Calculated properties

Formula; Symmetry; System; Theory; Remark; Result
TiSi₂; Cmcm, orthorhombic; Si monovacancy (V_Si); r2SCAN + transition-state theory with r2SCAN vibrations; this method missed its lab check on diffusion in compounds; log10 of the defect's own diffusion coefficient in cm²/s at 300 °C (along c) -5.3
amorphous phase of In-Ga-Zn-O with 1:3:2 cation stoichiometry; -; "O atom (bonded to 2 Ga and 1 Zn; 2.96 Å from the defect) at an O vacancy (charge 0; the missing O was bonded to 3 Ga; nearest metals Ga at 1.4 Å, Ga at 1.6 Å, Ga at 3.3 Å, Zn at 3.3 Å and Zn at 3.3 Å)"; HSE06 on r2SCAN geometries; "such values missed their lab check; a learned potential made the glass"; quadrupole coupling C_Q of ¹⁷O 5.57 MHz
the reaction Rh(acac)3* → Rh(acac)2* + acac* on Rh(211); -; acac: acetylacetonate; rev-vdW-DF2; this method puts whole depositions too far uphill; reaction energy (each species adsorbed separately) -2.28 eV
C₆H₆ on the (110) surface of molybdenum precovered with 10.7 oxygen atoms per nm²; -; 1.12 nm² of surface per periodic cell; rev-vdW-DF2; "the layer rearranges into a higher form than its reference, and a lower one may exist; the layer has a lower arrangement that the search missed"; "shortest bond from adsorbate C to surface Mo 2.37 Å; longest C-C bond length within the adsorbate 1.46 Å"
gaseous RhOBr2⁻; -; triplet, anion of: dibromooxorhodium; ωB97X-D3(BJ); -; zero-point energy 0.105 eV
Pca2₁ Hf₀.₅Zr₀.₅O₂ with 6.25% Ca on cation sites, compensated by vacancies on 3.12% of O sites; -; zero stress, single Hf₁₅Zr₁₅Ca₂O₆₂ SQS cell, homogeneous polarization switching with polar and spacer layers interchanged; r²SCAN; not checked against measurements; "switching barrier 53.7 meV per formula unit; energy of the reversed state relative to the start, with the dopants left in place 42.1 meV per formula unit; spontaneous polarization (half the charge switched along c) 42.6 μC/cm²"
a random diamond-cubic Si0.917Sn0.083 alloy; -; -; r²SCAN; -; "mean Bader charge of Si -0.01 e; mean Bader charge of Sn 0.16 e"
w-AlN:Dy with Dy at 16.7% of cation sites; -; zero stress, one Al₄₀Dy₈N₄₈ special quasirandom structure (SQS), single-domain; DFT-LDA; not checked against measurements; "piezoelectric constant e33 1.88 C/m²; piezoelectric constant e31 -0.77 C/m²; piezoelectric constant e15 -0.41 C/m²; piezoelectric constant e31,f of a clamped film -1.59 C/m²"
amorphous phase of In-Ga-Zn-O with 1:1:2 cation stoichiometry; -; "O vacancy (charge +1; the missing O was bonded to 2 In and 2 Zn; nearest metals Zn at 2.0 Å, In at 2.1 Å, In at 2.3 Å, Zn at 2.4 Å and In at 3.2 Å)"; r²SCAN; "not checked against measurements; a learned potential made the glass; this form is never the stable one in HSE06"; "standard deviation of the whole ESR pattern from In, Ga and H hyperfine splittings 240.9 mT; standard deviation of the whole ESR pattern from In, Ga and H hyperfine splittings (without the nucleus that adds most) 54.5 mT; participation ratio of the spin (as a share of a cell of about 160 atoms) 0.084"
Al(iPr-amd)(CH₃)₂ on the Al/Ni-terminated NiAl(110) surface; -; iPr-amd: N,N'-diisopropylacetamidinate; detailed balance with unit sticking on rev-vdW-DF2; this method missed its lab check on binding energies; "log10 of the desorption rate constant in s⁻¹ (200 °C) 10.2; log10 of the desorption rate constant in s⁻¹ (300 °C) 11.6; log10 of the desorption rate constant in s⁻¹ (400 °C) 12.5"
the Al-rich antiphase boundary on (1 1 1) with displacement vector 1/2[1 0 0] in fluorite AuAl2; -; -; r²SCAN; not checked against measurements; antiphase boundary energy (at the chemical potential of elemental Al) 0.820 J/m²
amorphous HfO2 with 6.7 OH per nm²; -; "surface Hf atom (bonded to 6 O, and to O of the adsorbate; 3.2 Å below the adsorbate-free surface's top heavy atom) beside reacted MeSO3H (split into CH3O3S (on Hf) and H (on O)), coverage 0.84 per nm²"; r2SCAN+rVV10; "one small patch, and a learned potential made the glass; other products may be lower"; "shortest bond length Hf-O 2.04 Å; longest bond length Hf-O 2.33 Å; bond length Hf-O (to the adsorbate) 2.30 Å"
monoclinic (P21/c) ZrO2 with Mg on 6.25% of the cation sites and compensating vacancies on 3.12% of the O sites; -; stress-free, one quasi-random Zr30Mg2O62 cell; GGA-PBEsol; not checked against measurements; energy relative to the polar Pca21 phase -53.6 meV per formula unit
low-density a-InGaZnO₄ (ρ = 5.53 g/cm³); -; "O atom (bonded to 1 In, 1 Ga and 1 Zn; 3.72 Å from the defect) at an O vacancy holding one H (charge +1; as H on metal; the missing O was bonded to 2 In and 1 Zn; nearest metals In at 1.9 Å, In at 2.0 Å, In at 3.2 Å, Zn at 3.4 Å and In at 3.4 Å)"; LAK on r2SCAN geometries; "such values missed their lab check; a learned potential made the glass; includes a lasting rearrangement of the glass"; quadrupole coupling C_Q of ¹⁷O 3.16 MHz
low quartz (SiO₂); -; Fe interstitial defect (Feᵢ), charge +1, spin 3/2, about C2 symmetry, nucleus: Si with 4 O at 1.59 to 1.65 Å, 2.73 Å from the atom with the most spin; HSE; -; "net spin on the atom (in its Voronoi cell) -0.001 electrons; net s spin on the atom (in its PAW sphere) -0.001 electrons; net p spin on the atom (in its PAW sphere) -0.001 electrons; net d spin on the atom (in its PAW sphere) -0.001 electrons"
aqueous-phase Si–Si bond scission by water (aided by H₃PO₄) in the SiH(SiH₃)(OH)-SiH₃ cluster model of Si; -; with 3 extra explicit water molecules and 1 M etchant, via an associative route; DLPNO-CCSD(T)/CBS//B3LYP-D4 plus ωB97M-V/SMD solvation; this method missed its lab check; "Gibbs energy barrier at 25 °C (largest rise from the reactants or any minimum reached first) 124.7 kJ/mol; log10 of the Eyring rate per bond in s⁻¹ (25 °C, 1 mol/L of etchant) -9.1"
SiHCl3 adsorbed on TiN(111), with a full layer of O in the places of the next N; -; coverage 1.08 per nm², intact; r2SCAN+rVV10; an idealized termination; "deformation energy of the surface 0.00 eV; deformation energy of the adsorbate 0.00 eV; interaction energy of the deformed adsorbate and surface -0.41 eV; nonlocal dispersion term of the adsorption energy -0.33 eV; zero-point energy change on adsorption 0.01 eV; highest harmonic wavenumber of the adsorbate 2299 cm-1"
gas-phase ion-pair formation e⁻ + ZnCl(OiPr) → ZnCl⁻ + OiPr⁺ (rearranged) + e⁻; -; -; B2GP-PLYP-D3(BJ)//ωB97X-D3(BJ); not checked against measurements; thermochemical threshold energy at 0 K 7.14 eV
pristine Cu(100); -; O atom (bonded to 4 Cu of the surface) of reacted O3 (split into O (on Cu) and O2 (on Cu)), surface concentration Γ = 0.99 nm⁻²; r2SCAN ΔSCF on r2SCAN+rVV10 geometries; other products may be lower; core-level O 1s binding energy (from the Fermi level, calibrated to one measured line) 528.98 eV
gaseous GeH2(NMe3); -; name: dihydrido(trimethylamine)germanium; ωB97M-V//ωB97X-D3(BJ); not checked against measurements; "vertical ionization energy 7.57 eV; adiabatic ionization energy 6.97 eV; adiabatic electron affinity (the anion is in loosely held pieces) 0.05 eV; anion vertical detachment energy (the anion is in loosely held pieces) 1.19 eV"
TiO₂:Nd (rutile, 2 Nd_Ti + 1 V_O in 12 f.u.); -; lowest-energy arrangement identified, zero stress, space group P1, ideal rutile cell setting with a ≤ b; PBEsol on r2SCAN+rVV10 geometries; "not checked against measurements; the rutile cell is partly reconstructed; the rutile cell can't hold a distortion that may lower it"; "mean Born effective charge of O along a -2.73 e; mean Born effective charge of O along b -2.87 e; mean Born effective charge of O along c -2.90 e"
gaseous AsOCl2; -; name: dichlorooxoarsenic; binary-encounter-Bethe (BEB) theory on Hartree-Fock orbitals with an ωB97M-V threshold; "not checked against measurements; its ionization threshold is unsure"; "electron-impact ionization rate coefficient (Maxwellian electrons, kT = 2 eV) 1.3e-16 m³/s; electron-impact ionization rate coefficient (Maxwellian electrons, kT = 3 eV) 1.4e-15 m³/s; electron-impact ionization rate coefficient (Maxwellian electrons, kT = 5 eV) 1.1e-14 m³/s; electron-impact ionization rate coefficient (Maxwellian electrons, kT = 10 eV) 6.3e-14 m³/s"
pair of neutral Be and Ba atoms in vacuum; -; energetically lowest electronic state obtained; scalar-relativistic r2SCAN; -; "highest occupied orbital energy (0.4 Å apart) -1.26 eV; highest occupied orbital energy (0.45 Å apart) -2.89 eV; highest occupied orbital energy (0.5 Å apart) -2.80 eV; highest occupied orbital energy (0.6 Å apart) -2.91 eV; highest occupied orbital energy (0.7 Å apart) -2.59 eV; highest occupied orbital energy (0.8 Å apart) -2.74 eV"
the reaction TaBr5* + H* → TaBr4* + HBr* on Al-terminated Al3Ta(110); -; -; RPBE//rev-vdW-DF2; "close to its periodic image, so may depend on the cell's size; probably too high; only an estimate, as no saddle converged"; activation barrier from the separately adsorbed reactants 0.40 eV
nitrogen incorporated in place of oxygen in an amorphous oxide of In, Ga and Zn in the atomic ratio 4:1:1; -; on O site, pre-defect bond distances 1.98 Å to Ga and 2.11/2.23/2.43 Å to In; HSE; "a learned potential made the glass; not checked against measurements, and a related check on crystals missed; a single hole may be bound too weakly; one site in one model"; "transition level below conduction band (+1/0) 0.55 eV; transition level below conduction band (0/-1) 0.70 eV; transition level above valence band (+1/0) 1.82 eV; transition level above valence band (0/-1) 1.67 eV"
gaseous AlMe(OEt)⁺; -; singlet, cation of: ethoxo(methyl)aluminium; ωB97X-D3(BJ); -; zero-point energy 2.926 eV
pair of neutral La and Lu atoms in vacuum; -; zero of energy at infinitely separated atoms, lowest electronic state obtained; scalar-relativistic ωB97M-V; not checked against measurements; "interaction energy (0.4 Å apart) 8492.2 eV; interaction energy (0.45 Å apart) 5840.7 eV; interaction energy (0.5 Å apart) 4153.1 eV; interaction energy (0.6 Å apart) 2251.6 eV; interaction energy (0.7 Å apart) 1276.2 eV; interaction energy (0.8 Å apart) 753.7 eV"
gas-phase reaction Ga(nPr)Cl2 → GaHCl2 + propene; -; -; transition-state theory on ωB97M(2)//PBE0-D3(BJ); not checked against measurements; "log10 of the high-pressure rate constant in s⁻¹ (200 °C) -7.5; log10 of the high-pressure rate constant in s⁻¹ (300 °C) -3.9; log10 of the high-pressure rate constant in s⁻¹ (400 °C) -1.4"
Al self-diffusion along the Σ11 (332)[1-10] symmetric tilt grain boundary in fcc Al; -; -; RPBE; "the same calculation in r2SCAN missed its lab check; may depend on the cell's width"; migration barrier of the Al self-interstitial (along [11-3]) 0.70 eV
10-cation-layer free-standing (0001) slab of hexagonal wurtzite AlN (P63mc); -; adsorption of OH⁻ at the positive polar face and H⁺ at the opposite face, each at an areal density of 3 per 33 Å², 2×2 cell; LDA on r2SCAN+rVV10 geometries; not checked against measurements; "surface energy (mean of both faces, relative to the crystal and free H2O at 0 K) -0.20 J/m²; energy relative to the bulk wurtzite (P63mc) phase and free H2O at 0 K -20.9 meV per cation; energy change from the bare film (per pair of charges put on the faces, taking up H2O, negative if favorable) -5.616 eV"
bare Ir(111); -; "N atom (in C4H10NSi; bonded to 2 C and Si) of reacted SiH3(NEt2) (split into C4H10NSi (on Ir) and 3 × H (on Ir)), coverage 0.98 per nm²"; r2SCAN ΔSCF on r2SCAN+rVV10 geometries; "its lab check passed, but had no case like this; other products may be lower"; core-level N 1s binding energy (from the Fermi level, calibrated to one measured line) 398.16 eV
La in place of Hf at the 180° domain wall on (010) in polar orthorhombic (Pca21) HfO2; -; with the tetragonal pattern reversed and the polar layers in register, which is locally Pbca, charge -1, defect at (0, 0, 0) of the non-polar parent's cell, one defect per 106 Å² of wall; LDA on r2SCAN+rVV10 geometries; "not checked against measurements; uncorrected for its images' field, which can attract the wall"; "binding energy to the wall (positive if they attract) 0.077 eV; size of its energy difference between the two domains 0.000 eV"